Computed values

compound & symmetry & system & method & remark & result \\
\hline
RuSi & Pm-3m, no. 221 & substrate-free layer, 1.77 nm thick, parallel to the (111) plane, 21 atomic layers, both faces Si-terminated, 300 K, current along [10-1] & PBEsol on rescaled r2SCAN geometries & not checked against measurements & conductance per unit width in the ballistic limit (Fermi energy shifted by -0.2 eV) 11.6 G₀/nm; conductance per unit width in the ballistic limit (Fermi energy shifted by -0.1 eV) 10.8 G₀/nm; conductance per unit width in the ballistic limit (Fermi energy shifted by +0.1 eV) 9.95 G₀/nm; conductance per unit width in the ballistic limit (Fermi energy shifted by +0.2 eV) 8.52 G₀/nm \\
TaN & P-6m2, no. 187 & substrate-free layer, 0.72 nm thick, parallel to the (0001) plane, 5 atomic layers, both faces Ta-terminated, with 6.7 O atoms/nm² adsorbed in an ordered layer on the top face, 300 K, current along [11-20] & PBEsol on rescaled r2SCAN geometries & not checked against measurements; a slightly lower magnetic state may exist & conductance per unit width in the ballistic limit (Fermi energy shifted by -0.2 eV) 8.15 G₀/nm; conductance per unit width in the ballistic limit (Fermi energy shifted by -0.1 eV) 8.32 G₀/nm; conductance per unit width in the ballistic limit (Fermi energy shifted by +0.1 eV) 6.62 G₀/nm; conductance per unit width in the ballistic limit (Fermi energy shifted by +0.2 eV) 5.56 G₀/nm \\
NiSi$_2$ & Fm-3m, no. 225 & substrate-free layer, 4.04 nm thick, parallel to the (111) plane, 39 atomic layers, both faces Si-terminated and cut 0.78 Å above the next Ni layer, 300 K, current along [10-1] & RPBE on rescaled r2SCAN geometries & not checked against measurements & conductance per unit width in the ballistic limit (Fermi energy shifted by -0.2 eV) 23.2 G₀/nm; conductance per unit width in the ballistic limit (Fermi energy shifted by -0.1 eV) 24.9 G₀/nm; conductance per unit width in the ballistic limit (Fermi energy shifted by +0.1 eV) 28.5 G₀/nm; conductance per unit width in the ballistic limit (Fermi energy shifted by +0.2 eV) 29.9 G₀/nm \\
MoP & P-6m2, no. 187 & substrate-free layer, 1.12 nm thick, parallel to the (10-10) plane, 8 atomic layers, unlike faces with the top one P-terminated, with 9.7 H atoms/nm² adsorbed in an ordered layer on the top face, 300 K, current along [1-210] & r2SCAN & not checked against measurements & Sharvin conductance per unit width 7.26 G₀/nm; G$_{ballistic}$/A 0.502 ×10¹⁵ S/m²; ballistic conductance per unit area relative to bulk 0.837; fraction of bulk conductivity at the same constant scattering time 0.579; ballistic conductance ratio G/G$_{clean}$ (same crystallographic direction) 0.906 \\
Al$_3$Ti & I4/mmm, no. 139 & substrate-free layer, 0.79 nm thick, parallel to the (101) plane, D022 structure, 9 atomic layers, both faces Al-terminated and cut 0.87 Å above the next Al layer, 300 K, current along [1-1-1] & PBEsol on rescaled r2SCAN geometries & not checked against measurements & conductance per unit width in the ballistic limit (Fermi energy shifted by -0.2 eV) 5.09 G₀/nm; conductance per unit width in the ballistic limit (Fermi energy shifted by -0.1 eV) 4.48 G₀/nm; conductance per unit width in the ballistic limit (Fermi energy shifted by +0.1 eV) 3.78 G₀/nm; conductance per unit width in the ballistic limit (Fermi energy shifted by +0.2 eV) 3.01 G₀/nm \\
Rh & Fm-3m & free-standing 0.67 nm thick (110) film, 5 atomic layers, with 9.8 O atoms/nm² adsorbed in an ordered layer on the top face, 300 K, current along [001] & PBEsol on rescaled r2SCAN geometries & not checked against measurements; functionals differ widely on its moments & Sharvin conductance per unit width 8.89 G₀/nm; G$_{ballistic}$/A 1.03 ×10¹⁵ S/m²; ballistic conductance per unit area relative to bulk 0.431; fraction of bulk conductivity at the same constant scattering time 0.135; ballistic conductance ratio G/G$_{clean}$ (same crystallographic direction) 0.654 \\
NiSi & Pnma & free-standing 1.84 nm thick (010) film, 11 atomic layers, 300 K, current along [001] & RPBE on rescaled r2SCAN geometries & not checked against measurements & Sharvin conductance per unit width 10.1 G₀/nm; G$_{ballistic}$/A 0.421 ×10¹⁵ S/m²; ballistic conductance per unit area relative to bulk 0.859; fraction of bulk conductivity at the same constant scattering time 0.535 \\
TaP & I4$_1$md, no. 109 & substrate-free layer, 0.66 nm thick, parallel to the (100) plane, 4 atomic layers, 300 K, current along [001] & RPBE on rescaled r2SCAN geometries & not checked against measurements & conductance per unit width in the ballistic limit (Fermi energy shifted by -0.2 eV) 1.64 G₀/nm; conductance per unit width in the ballistic limit (Fermi energy shifted by -0.1 eV) 1.22 G₀/nm; conductance per unit width in the ballistic limit (Fermi energy shifted by +0.1 eV) 2.28 G₀/nm; conductance per unit width in the ballistic limit (Fermi energy shifted by +0.2 eV) 3.12 G₀/nm \\
Ta & Im-3m, no. 229 & substrate-free layer, 0.7 nm thick, parallel to the (110) plane, 3 atomic layers, with 6.5 Cl atoms/nm² adsorbed in an ordered layer on the top face, 300 K, current along [1-1-1] & r2SCAN & not checked against measurements & conductance per unit width in the ballistic limit (Fermi energy shifted by -0.2 eV) 9.00 G₀/nm; conductance per unit width in the ballistic limit (Fermi energy shifted by -0.1 eV) 9.32 G₀/nm; conductance per unit width in the ballistic limit (Fermi energy shifted by +0.1 eV) 8.87 G₀/nm; conductance per unit width in the ballistic limit (Fermi energy shifted by +0.2 eV) 9.06 G₀/nm \\
CuAl$_2$ & I4/mcm, no. 140 & substrate-free layer, 0.8 nm thick, parallel to the (100) plane, 8 atomic layers, both faces Al-terminated and cut 1.09 Å above the next Al layer, with 3.5 F atoms/nm² adsorbed in an ordered layer on the top face, 300 K, current along [001] & RPBE on rescaled r2SCAN geometries & not checked against measurements & conductance per unit width in the ballistic limit (Fermi energy shifted by -0.2 eV) 7.83 G₀/nm; conductance per unit width in the ballistic limit (Fermi energy shifted by -0.1 eV) 7.97 G₀/nm; conductance per unit width in the ballistic limit (Fermi energy shifted by +0.1 eV) 7.46 G₀/nm; conductance per unit width in the ballistic limit (Fermi energy shifted by +0.2 eV) 7.40 G₀/nm \\
Nb & Im-3m, no. 229 & substrate-free layer, 1.16 nm thick, parallel to the (100) plane, 7 atomic layers, 300 K, current along [001] & PBEsol + non-self-consistent spin-orbit coupling on rescaled r2SCAN geometries & not checked against measurements & conductance per unit width in the ballistic limit (Fermi energy shifted by -0.2 eV) 19.0 G₀/nm; conductance per unit width in the ballistic limit (Fermi energy shifted by -0.1 eV) 19.4 G₀/nm; conductance per unit width in the ballistic limit (Fermi energy shifted by +0.1 eV) 15.1 G₀/nm; conductance per unit width in the ballistic limit (Fermi energy shifted by +0.2 eV) 15.0 G₀/nm \\
NiAl & Pm-3m & free-standing 1.21 nm thick (110) film, 6 atomic layers, with 8.6 Cl atoms/nm² adsorbed in an ordered layer on the top face, 300 K, current along [001] & PBEsol on rescaled r2SCAN geometries & not checked against measurements; the adsorbed atoms are so close that they probably repel and overlap & Sharvin conductance per unit width 14.1 G₀/nm; G$_{ballistic}$/A 0.897 ×10¹⁵ S/m²; ballistic conductance per unit area relative to bulk 0.902; fraction of bulk conductivity at the same constant scattering time 0.675; ballistic conductance ratio G/G$_{clean}$ (same crystallographic direction) 0.897 \\